First-principles data

Compound  Space group  Method  Result
Mg$_7$Pr$_{24}$Pt  P4/mmm  r2SCAN meta-GGA  density 6.08 g/cm³; energy above competing phases 85 meV/atom; states at Fermi level 1.14 per eV per atom
SnV$_5$  Cmmm  DFT (PBEsol)  density 7.31 g/cm³; energy above competing phases 28 meV/atom; states at Fermi level 0.94 per eV per atom
Ni$_{13}$Zn$_3$  Amm2  r2SCAN meta-GGA  density 9.13 g/cm³; energy above competing phases 29 meV/atom; cohesive energy 4.12 eV/atom; states at Fermi level 1.02 per eV per atom
Se$_4$SnTl$_2$  P2$_1$/c  r2SCAN meta-GGA  density 5.91 g/cm³; energy above competing phases 40 meV/atom; cohesive energy 2.88 eV/atom